Computed values

hexagonal Zr₂BS (P6₃/mmc) was studied in r²SCAN, where its net spin moment equals 0.00 μB per atom.